DFT results

Crystal; System; Method; Remark; Result
SbBr3 adsorption complex on clean Cu(111); adsorbed without dissociation, 1.14/nm²; rev-vdW-DF2; "the same calculation in r2SCAN+rVV10 missed its lab check; at best metastable, as a reacted form is lower in r2SCAN+rVV10"; adsorption energy E_ads (negative = exothermic) -0.84 eV
hexafluorobutadiene adsorbed on α-cristobalite SiO2(101) with 4.9 single silanols per nm²; adsorbed without dissociation, 0.61/nm²; HSE06-D3//r2SCAN+rVV10; the same calculation in r2SCAN+rVV10 missed its lab check; adsorption energy E_ads (negative = exothermic) -0.46 eV
Mo(NMe2)4 adsorbed on bare monoclinic WO3(001); coverage 0.92 per nm², intact; r2SCAN+rVV10; "not checked against measurements; the gap nearly closes, so it's sensitive to the cell and method"; adsorption energy E_ads (negative = exothermic) -3.22 eV
InMe3 adsorbed on fluorinated monoclinic HfO2(001), with 7.6 bridging F per nm²; adsorbed without dissociation, 0.95/nm²; rev-vdW-DF2//r2SCAN+rVV10; "not checked against measurements; one of several forms of this termination; the surface is metastable, as it has a lower form"; adsorption energy E_ads (negative = exothermic) -0.88 eV
SiMe3Cl adsorbed on a free monolayer of MoS2, with one top S in 16 missing; adsorbed without dissociation, 0.72/nm²; HSE06-D3//r2SCAN+rVV10; not checked against measurements; adsorption energy E_ads (negative = exothermic) -0.65 eV
H2O over Mo(110) half covered by a (2×1) O adlayer in threefold hollows; adsorbed without dissociation, 0.89/nm²; rev-vdW-DF2; not checked against measurements; adsorption energy E_ads (negative = exothermic) -0.67 eV
thiophene adsorbed on Ru(0001), with a quarter layer of O in hcp hollows (2×2); adsorbed without dissociation, 0.99/nm²; rev-vdW-DF2; "not checked against measurements; partly dissociated, with a bond stretched by over 18%; a bond of the surface opens"; adsorption energy E_ads (negative = exothermic) -1.60 eV
Al(NMe2)3 adsorbed on bare W(110); adsorbed without dissociation, 0.88/nm²; r2SCAN+rVV10; "this method missed its lab check; counts from the monomer, though the vapour can be largely dimers"; adsorption energy E_ads (negative = exothermic) -3.80 eV
N2 adsorbed on a free monolayer of h-BN; coverage 0.74 per nm², intact; RPBE-D3//r2SCAN+rVV10; not checked against measurements; adsorption energy E_ads (negative = exothermic) -0.11 eV
SiH3I adsorbed on Si-terminated ZrSi2(021) (axes c < a < b); -; RPBE//rev-vdW-DF2; the same calculation in rev-vdW-DF2 missed its lab check; "E_ads (negative if bound) 0.09 eV; formation energy taking SiH4(g), HI(g) and H2(g) as reference states -0.53 eV"
Cr(acac)3 adsorbed on α-Al2O3(0001), hydroxylated to 15.3 bridging OH per nm²; adsorbed without dissociation, 0.73/nm²; HSE06-D3//r2SCAN+rVV10; not checked against measurements; adsorption energy E_ads (negative = exothermic) -1.12 eV
InMe3 adsorbed on Si(100)-(2×1), with one H on each dimer atom; adsorbed without dissociation, 0.85/nm²; rev-vdW-DF2//r2SCAN+rVV10; "not checked against measurements; at best metastable, as a reacted form is lower in r2SCAN+rVV10"; adsorption energy E_ads (negative = exothermic) -0.46 eV
O2 adsorbed on β-Si3N4(0001) with 6.0 NH2 and 6.0 NH per nm²; coverage 0.67 per nm², intact; r2SCAN+rVV10; not checked against measurements; adsorption energy E_ads (negative = exothermic) -0.13 eV
IrF6(ads) on NH-precovered Ir(111) with a NH areal density of 3.9 × 10^14 cm⁻²; lateral cell area: 1.03 nm²; rev-vdW-DF2; "this method missed its lab check on clean surfaces; the layer has a lower arrangement that the search missed; the search may have missed a lower arrangement of the layer"; "E_ads (negative if bound) -3.02 eV; shift in adsorption energy vs. the clean surface (positive if weaker) -0.68 eV"
TiF3 adsorbed on Al-terminated Al3Ti(110); -; r2SCAN+rVV10//rev-vdW-DF2; "the same calculation in rev-vdW-DF2 missed its lab check; may include the slab's own magnetism"; "E_ads (negative if bound) -2.77 eV; formation energy w.r.t. Ti(s) + HF(g) + H2(g) -6.25 eV"
SiMe2(NMe2)2 adsorbed on hydroxylated rutile SnO2(110), with 4.7 terminal OH and 4.7 bridging OH per nm²; adsorbed without dissociation, 0.78/nm²; ωB97M-V//r2SCAN+rVV10; "not checked against measurements; depends on the slab's thickness"; adsorption energy E_ads (negative = exothermic) -0.78 eV
CH3NCH2 adsorbed on the Co/Si-terminated CoSi(100) surface; -; r2SCAN+rVV10//rev-vdW-DF2; "the same calculation in rev-vdW-DF2 missed its lab check; the slab's lower magnetic state isn't used"; "E_ads (negative if bound) -2.12 eV; formation energy taking CH4(g), NH3(g) and H2(g) as reference states 1.37 eV"
MeOH adsorbed on bare bixbyite In2O3(111); adsorbed without dissociation, 0.56/nm²; RPBE-D3//r2SCAN+rVV10; -; adsorption energy E_ads (negative = exothermic) -0.83 eV
HfCl4 adsorbed on the clean MgO(100) surface; adsorbed without dissociation, 0.71/nm²; HSE06-D3//r2SCAN+rVV10; "not checked against measurements; a bond of the surface opens"; adsorption energy E_ads (negative = exothermic) -2.95 eV
SiMe3(NMe2) adsorbed on bare Cu2O(111); adsorbed without dissociation, 0.81/nm²; HSE06-D3//r2SCAN+rVV10; "not checked against measurements; the surface is metastable, as it has a lower form"; adsorption energy E_ads (negative = exothermic) -1.92 eV
H2O/fluorinated w-ZnO(10-10) (11.9 F nm⁻²); adsorbed without dissociation, 0.75/nm²; RPBE-D3//r2SCAN+rVV10; "not checked against measurements; the surface is metastable, as it has a lower form"; adsorption energy E_ads (negative = exothermic) -0.66 eV
HI adspecies on the Si termination of Mo3Si(110); -; r2SCAN+rVV10//rev-vdW-DF2; "the same calculation in rev-vdW-DF2 missed its lab check; some starts fell apart, so it may be short-lived"; E_ads (negative if bound) -0.56 eV
Ti(OMe)4 adsorbed on bare NiAl(110); adsorbed without dissociation, 1.08/nm²; vdW-DF2; "the same calculation in r2SCAN+rVV10 missed its lab check; counts from the monomer, though the vapour can be largely dimers"; adsorption energy E_ads (negative = exothermic) -1.62 eV
SiHCl3 adsorbed on the Si/Ti-terminated Ti5Si3(0001) surface; -; r2SCAN+rVV10//rev-vdW-DF2; "the same calculation in rev-vdW-DF2 missed its lab check; run without spin, with rev-vdW-DF2's change with spin added; the program warned about an electronic state"; "E_ads (negative if bound) -2.68 eV; formation energy taking HCl(g), SiH4(g) and H2(g) as reference states -5.22 eV"